Simulation summary

When Cd incorporated into Ga32In4N36 is calculated with VASP (HSE06 on PBE+U geometries), the log₁₀ of the hole capture constant c_p is -6.34 cm³/s and the C_n,rad is 0.431 10⁻¹³ cm³/s.

We ran HSE06 multiphonon capture (equal parabolas, linear coupling) plus radiative capture on Mg in Al25Ga6In5N36 and found that its log₁₀ of the hole capture constant c_p is -4.85 cm³/s.

When As incorporated into Al10Ga26N36 is calculated with HSE06 multiphonon capture (equal parabolas, linear coupling) plus radiative capture, the log₁₀ of the hole capture constant c_p is -7.41 cm³/s.

When Na paired with S in Al32In4N36 is calculated with HSE06 multiphonon capture (equal parabolas, linear coupling) plus radiative capture, the log₁₀ of the hole capture constant c_p is -9.58 cm³/s.

When Ca–O in AlN is calculated with HSE06 multiphonon capture (equal parabolas, linear coupling) plus radiative capture, the log₁₀ of the hole capture constant c_p is -7.49 cm³/s.

We ran VASP (PBE+U) on Hg in Al12Ga24N36 and found that its log₁₀ of the hole capture constant c_p is -9.69 cm³/s, its temperature of the DLTS peak maximum is 530 K and its C_n,rad is 0.329 10⁻¹³ cm³/s.

When Mg incorporated into GaN is calculated with VASP (HSE06 on PBE+U geometries), the log₁₀ of the hole capture constant c_p is -4.39 cm³/s and the C_n,rad is 1.07 10⁻¹³ cm³/s.